Computed values

According to r2SCAN+SOC, ZrTa₂C (Cmmm) (+2% biaxial strain in the (001) plane) has an average DOS within approximately ±0.2 eV of the Fermi level of 0.591 states/eV per atom, an average vF of 3.481 10⁵ m/s, an E(ε) − E(0) of 17.13 meV/atom and an average in-plane stress (σxx + σyy)/2 (tensile > 0) of 8.111 GPa.
At the r²SCAN level, TiWRuC (P-6m2) shows an average DOS within approximately ±0.2 eV of the Fermi level of 0.483 states/eV per atom.
At the HSE06 level, Gd₃ScN (Pm-3m) shows an average DOS within approximately ±0.2 eV of the Fermi level of 0.737 states/eV per atom, a spin polarization near EF of 40.40 %, a shear modulus (VRH average) of 36.86 GPa, an E_Hill of 93.78 GPa, an elastic stiffness c11 of 99.94 GPa and an elastic stiffness c12 of 52.98 GPa.
At the r²SCAN level, OsPdBi (F-43m) shows an average DOS within approximately ±0.2 eV of the Fermi level of 0.574 states/eV per atom and an average vF of 5.854 10⁵ m/s.
According to LDA, Zr₃Zn (Pm-3n) has an average DOS within approximately ±0.2 eV of the Fermi level of 0.846 states/eV per atom.
At the r²SCAN level, PbSn (P-6m2) shows an average DOS within approximately ±0.2 eV of the Fermi level of 0.150 states/eV per atom and an average vF of 4.013 10⁵ m/s.
According to LDA, MgCoB (P4/nmm) has an average DOS within approximately ±0.2 eV of the Fermi level of 0.212 states/eV per atom.
At the optB88-vdW level, Au₂AgPd₃In₂ (C222) shows an average DOS within approximately ±0.2 eV of the Fermi level of 0.349 states/eV per atom.
According to r2SCAN+SOC, TaVW₂ (P2/m) (on the lattice of TaNbW2) has an average DOS within approximately ±0.2 eV of the Fermi level of 1.002 states/eV per atom and an average vF of 3.896 10⁵ m/s.
According to PBEsol, Nb2Cu (P4/nmm) has an average DOS within approximately ±0.2 eV of the Fermi level of 0.775 states/eV per atom, a polarization-averaged intraband plasma energy of 4.937 eV, a free-carrier plasma energy in the ab plane of 5.286 eV, an intraband plasma frequency ωp (E ∥ c) of 4.150 eV, a direction-averaged ρλ of 9.825 10⁻¹⁶ Ω m² and a basal-plane ρλ of 8.425 10⁻¹⁶ Ω m².
At the WC level, SrAlPd₂Ga (I-4m2) (on the lattice of SrMgPd2Ga) shows an average DOS within approximately ±0.2 eV of the Fermi level of 0.495 states/eV per atom.
At the WC level, HfVAl₂ (I4/mmm) shows an average DOS within approximately ±0.2 eV of the Fermi level of 0.602 states/eV per atom and an average vF of 3.931 10⁵ m/s.
At the r2SCAN+rVV10 level, Ti₃Te₄ (R-3m) shows an average DOS within approximately ±0.2 eV of the Fermi level of 0.678 states/eV per atom, a spin polarization near EF of 84.35 % and a maximum atom-resolved spin moment of 1.552 μ_B.
According to MGGAC, MoGeO₂ (C2/m) (remark: doubtful) has an average DOS within approximately ±0.2 eV of the Fermi level of 0.335 states/eV per atom.
At the r2SCAN+rVV10 level, A15-type V₃Ge (+2.4% uniaxial strain along [110], other dimensions held) shows an average DOS within approximately ±0.2 eV of the Fermi level of 1.365 states/eV per atom, an E(ε) − E(0) of 6.001 meV/atom and a tension-positive uniaxial stress of 6.343 GPa.
At the OFR2 level, IrCu₈ (I4/mmm) shows an average DOS within approximately ±0.2 eV of the Fermi level of 0.461 states/eV per atom.
At the rVV10 level, SnMoS₄ (Cm) (+4.5% biaxial strain in the (100) plane, other dimensions held) shows an average DOS within approximately ±0.2 eV of the Fermi level of 0.391 states/eV per atom, an E(ε) − E(0) of 28.88 meV/atom and an average in-plane stress (σxx + σyy)/2 (tensile > 0) of 4.170 GPa.
According to mBEEF, ZrHf₂B₆ (P6/mmm) has an average DOS within approximately ±0.2 eV of the Fermi level of 0.083 states/eV per atom.
According to r²SCAN, Ti2N (P-3m1) (+2.4% shear strain between [11-20] and [1-100]) has an average DOS within approximately ±0.2 eV of the Fermi level of 0.943 states/eV per atom, an average vF of 2.342 10⁵ m/s, an E(ε) − E(0) of 3.474 meV/atom and a shear stress of 3.821 GPa.
According to PBEsol, Nb₂Ru (P-3m1) has an average DOS within approximately ±0.2 eV of the Fermi level of 0.480 states/eV per atom, a shear modulus (VRH average) of 96.49 GPa, an E_Hill of 254.7 GPa, an elastic stiffness c11 of 354.9 GPa, an elastic stiffness c12 of 164.9 GPa and an elastic stiffness c13 of 184.6 GPa.
At the r²SCAN level, ScInOSe₂ (P4/nmm) shows an average DOS within approximately ±0.2 eV of the Fermi level of 0.277 states/eV per atom.
According to PBEsol, Ti₂CO (P4/mmm) has an average DOS within approximately ±0.2 eV of the Fermi level of 0.435 states/eV per atom and an average vF of 5.722 10⁵ m/s.
According to SG4, Ca2AuAl7 (P4mm) has an average DOS within approximately ±0.2 eV of the Fermi level of 0.236 states/eV per atom.
According to PBEsol, In₂NSb (R3m) has an average DOS within approximately ±0.2 eV of the Fermi level of 0.395 states/eV per atom.